Simulation summary

compound, symmetry, system, theory, remark, result
luzonite-type InGa₃P₄, #215, "Ni at the Ga position (NiGa), in the growth that favours it most", r²SCAN with HSE06 band edges, -, formation energy with Fermi level at valence band top (charge +2) 2.33 eV; formation energy with Fermi level at valence band top (charge +1) 1.96 eV; formation energy with Fermi level at valence band top (charge 0) 1.86 eV; formation energy with Fermi level at valence band top (charge -1) 2.35 eV; formation energy with Fermi level at valence band top (charge -2) 3.87 eV; formation energy with Fermi level at valence band top (charge -3) 5.99 eV
HfTi₄Bi₄, #87, "(310) surface, outermost layer Bi, subsurface Ti, Bi and Ti", r2SCAN, -, tensile surface stress averaged over directions 0.3 N/m
La₃Cu₃Bi₄, #220, "interstitial La (Laᵢ), in the growth that favours it most", r²SCAN+rVV10 with HSE06 band edges, further charges may be stable, formation energy with Fermi level at valence band top (charge +4) 5.14 eV; formation energy with Fermi level at valence band top (charge +3) 5.40 eV
CsNaTe, #129, Cs antisite on the Na site (CsNa), r²SCAN+rVV10 with HSE06 band edges, -, emission width at 300 K (electron capture at charge +1) 0.37 eV
alpha-B, R-3m, self-trapped electron, r2SCAN, no self-trapped carrier was found, trapping energy 0.00 eV
Gd₂Ni₂In, #65, "(010) surface, outermost layer In, subsurface Gd and, on the other side, outermost layer Gd, subsurface Ni", r2SCAN, -, mean surface energy 1.19 J/m²; mean tensile surface stress averaged over directions 0.7 N/m
PbB₄O₇, #31, "Cl at the O position (ClO), site 2a at 0 0.76 0.39", DD-RSH-CAM, further charges may be stable, transition level above valence band (+1/-1) 6.31 eV; transition level below conduction band (+1/-1) 0.57 eV
Ag2CdSiS4, Pmn21, "Si vacancy, in the growth that favours it most", r²SCAN with HSE06 band edges, further charges may be stable, formation energy with Fermi level at valence band top (charge +2) 0.92 eV; formation energy with Fermi level at valence band top (charge +1) 1.53 eV; formation energy with Fermi level at valence band top (charge 0) 2.43 eV; formation energy with Fermi level at valence band top (charge -1) 3.25 eV; formation energy with Fermi level at valence band top (charge -2) 4.50 eV; formation energy with Fermi level at valence band top (charge -3) 6.18 eV
tetragonal Rb₂TeI₆, #128, "(101) surface, outermost layer I, subsurface RbI, from the bulk band edges", HSE06, -, ionization potential 6.07 eV
YRu₂RhB₂, #65, "(001) surface, outermost layer Ru₂Rh, subsurface YB₂", r2SCAN, -, work function 4.36 eV
CuPt-ordered Ga₂AsP, -, O at the As position (OAs), HSE06, further charges may be stable, transition level above valence band (+1/-1) 1.10 eV; transition level below conduction band (+1/-1) 0.75 eV
YMgAlSe4, Imma, "N on Se's site, site 8h at 0 0.01 0.75", DD-RSH-CAM, further charges may be stable, transition level above valence band (0/-1) 0.41 eV; transition level below conduction band (0/-1) 1.35 eV